{"formula": "Au3SnSb2", "sg": "I4/mmm", "case": "(100) surface, 8.0 Å film", "xc": "r2SCAN", "γ_surf [J/m^2]": 0.67}
{"formula": "LaPdGa(10-10) slab", "sg": "P-62m", "case": "slab thickness = 18.6 Å", "xc": "optB88-vdW", "remark": "doubtful: it includes the strain energy of another functional's geometry", "γ_surf [J/m^2]": 1.23}
{"formula": "BaPt2Ga2(100) slab", "sg": "P4/nmm", "case": "slab thickness = 8.9 Å", "xc": "r2SCAN", "γ_surf [J/m^2]": 0.79}
{"formula": "triplatinum tetroxide(111) slab", "sg": "Pm-3n", "case": "slab thickness = 6.4 Å", "xc": "LDA", "remark": "doubtful: it includes the strain energy of another functional's geometry", "γ_surf [J/m^2]": 1.89}